Computed values

antipolar o-Hf0.5Zr0.5O2 (Pbca) with 12.5% of cation sites occupied by La and 6.25% by W, stress-free, one quasi-random Hf13Zr13La4W2O64 cell
functional: r²SCAN+rVV10
remark: not checked against measurements
shortest edge of the pseudocubic cell: 5.098 Å
middle edge of the pseudocubic cell: 5.139 Å
longest edge of the pseudocubic cell: 5.301 Å

clean 4H-SiC (11-20), C atom (bonded to 3 H and N; the lower in binding energy of 2 such) of intact adsorbed SiMe3(NMe2), coverage 0.93 per nm²
functional: PBEsol ΔSCF on r²SCAN+rVV10 geometries
remark: its lab check passed, but had no case like this; at best metastable, as a reacted form is lower
core-level C 1s binding energy (from the vacuum level of the adsorbate-free surface, calibrated to one measured line): 290.79 eV
core-level C 1s binding-energy shift (relative to the substrate's own line): 2.69 eV

the reaction BH3* → BH2* + H* on Rh(111) precovered with 1.3 hfac per nm², 1.57 nm² cell, hfac: hexafluoroacetylacetonate
functional: RPBE//rev-vdW-DF2
activation barrier from the adsorbed reactant: 0.07 eV
reverse activation barrier from the separately adsorbed products: 0.17 eV

clean monoclinic HfO2(-111) surface, surface Hf atom (bonded to 6 O, and to Co of the adsorbate; 1.1 Å below the adsorbate-free surface's top heavy atom) beside intact adsorbed CoCp(CO)2, coverage 0.76 per nm²
functional: PBEsol ΔSCF on r²SCAN+rVV10 geometries
remark: its lab check passed, but had no case like this; its calibration, in a metal, may not carry over; less sure, as electrons probably drifted into a level that the hole pulls down; less sure for a transition metal in a compound
core-level Hf 4f7/2 binding energy (from the vacuum level of the adsorbate-free surface, calibrated to one measured line): 21.25 eV

Sc-substituted Ti(0001) (one host atom replaced in the top layer)
functional: BEEF-vdW on rescaled rev-vdW-DF2 geometries
remark: the same calculation in rev-vdW-DF2 missed its lab check on pure metals; magnetic, but relaxed without spin
substitution energy (Sc taken from solid Sc, Ti returned to solid Ti): -0.35 eV
segregation energy (from the like site 4.5 Å deep, negative if this site is favored): -0.55 eV

unsupported 6-cation-layer (111) slab cleaved from ferroelectric o-ZrO2 (Pca21), polar axis c, with 1 × (OH⁻ added on the positive face and H⁺ added on the negative face) per 46 Å² cell
functional: LDA on r²SCAN+rVV10 geometries
remark: not checked against measurements; sensitive to the arrangement of H
vacuum level at the polarization's positive face minus that at its negative face: 0.41 eV

single adatom of Co on Mo(110) with one quarter of its top-layer sites taken by Mn
functional: DFT (PBEsol)
remark: the added element's arrangement is assumed
distance to the nearest Mo atom (at the easiest hop's saddle): 2.26 Å
height above the clean surface's outermost atom (at the easiest hop's saddle): 1.73 Å
Bader charge (at the easiest hop's saddle): -0.31 e
magnitude of its Hirshfeld spin moment (at the easiest hop's saddle): 1.05 μB

IrSi in Pnma, #62, freestanding NW (wire axis ∥ [001], D = 1.07 nm), 40 atoms per repeat, as Ir20Si20
functional: PBEsol + non-self-consistent spin-orbit coupling on rescaled r²SCAN geometries
density of states at the Fermi level: 0.396 states/(eV atom)

ordered Sc0.125Al0.875N in Cm, #8, Nb at the Sc position (NbSc), an ordered alloy
functional: HSE06 hybrid DFT
emission width at 300 K (hole capture at charge +1): 0.65 eV

zinc-blende InP in F-43m, #216, P self-interstitial (P_i), net spin 0 μB at charge +1 and 1 μB at charge 0
functional: HISS
remark: a lower electronic state was found; such values missed their lab check
vertical photoionization energy (electron release from charge 0): 1.50 eV
vertical emission energy if radiative (hole capture at charge 0): 0.22 eV

ordered Ga0.75Al0.25P in P-43m, #215, Ge at the Al position (GeAl), an ordered alloy
functional: r²SCAN with HSE06 band edges + a hydrogenic model with r²SCAN's band mass
remark: this method missed its lab check
transition level above valence band (+1/0): 2.25 eV
transition level below conduction band (+1/0): 0.04 eV

C in Fd-3m, #227, substitutional W on the C site at the 30° Shockley partial dislocation, Burgers vector 1/6⟨112⟩, line along ⟨110⟩, glide plane (111), core structure: glide set, with its core atoms paired along the line, one defect per 10.1 Å of line
functional: r2SCAN meta-GGA
remark: this method missed its lab check in Si
binding energy to the dislocation (positive if they attract, Fermi level at mid-gap, charge -2 at the core and 0 in the bulk): 4.81 eV
binding energy to the dislocation (positive if they attract, charge +2): 4.30 eV
binding energy to the dislocation (positive if they attract, charge +1): 3.99 eV
binding energy to the dislocation (positive if they attract, charge 0): 3.63 eV
binding energy to the dislocation (positive if they attract, charge -1): 4.76 eV

wurtzite-type Al0.67Sc0.33N(0001) capacitor with Ti-terminated TiN(111) electrodes at zero bias, 8 cation planes thick, ordered alloy with zigzag chains of the rarer cation, rock-salt TiN strained to fit the film, abrupt single-domain model, with 1/3 H added for each outermost cation at its top interface
functional: PBEsol with a finer k-mesh on r²SCAN+rVV10 geometries
remark: not checked against measurements; the electrode is strained by up to 5.6%
energy difference between the polarities (polarized up minus down): -0.45 J/m²

amorphous InGaZnO_x (In/Ga/Zn molar ratio 10/1/1), O atom (of those within 4 Å) whose 1s level changes most at an O vacancy holding one H (charge -1; with two electrons trapped on metals)
functional: HSE06 ΔSCF on r²SCAN geometries
remark: not checked against measurements; a learned potential made the glass; without the cell's charged background, about 0.2 eV higher per unit of positive charge; most sites may ionize in a larger cell; some sites aren't minima in HSE06; some sites include a lasting rearrangement of the glass; most sites are probably less stable than at charge +1
core-level O 1s binding-energy shift (relative to its element's mean in the defect-free film, mean over 23 sites): -0.16 eV
core-level O 1s binding-energy shift (relative to its element's mean in the defect-free film, lowest of 23 sites): -0.80 eV
core-level O 1s binding-energy shift (relative to its element's mean in the defect-free film, highest of 23 sites): 0.60 eV
core-level O 1s binding-energy shift (relative to its element's mean in the defect-free film, mean over the 4 sites where it's bonded to 2 In and 1 Ga): -0.02 eV
core-level O 1s binding-energy shift (relative to its element's mean in the defect-free film, mean over the 4 sites where it's bonded to 2 In and 1 Zn): -0.57 eV
core-level O 1s binding-energy shift (relative to its element's mean in the defect-free film, mean over the 4 sites where it's bonded to 3 In): -0.25 eV

diamond-cubic Ge in Fd-3m, #227, In–vacancy pair (InGe–VGe), net spin 1 μB at charge -2 and 0 μB at charge -3
functional: HSE06 hybrid DFT
remark: it has rearranged away from the named sites; depends on the cell's size; such values missed their lab check
relaxation energy (charge -2, from the geometry of charge -3): 0.02 eV
Huang Rhys factor (charge -2, from the geometry of charge -3): 1.3
effective phonon energy (charge -2, along the -2/-3 configuration coordinate): 17 meV
relaxation energy (charge -3, from the geometry of charge -2): 0.02 eV
Huang Rhys factor (charge -3, from the geometry of charge -2): 1.3
effective phonon energy (charge -3, along the -2/-3 configuration coordinate): 18 meV

NbC in Fm-3m, #225, Ge at the Nb position (GeNb)
functional: PBEsol on r²SCAN geometries
remark: not checked against measurements; the ideal crystal is unstable in this method
solution energy (against bulk Ge and bulk Nb): 4.48 eV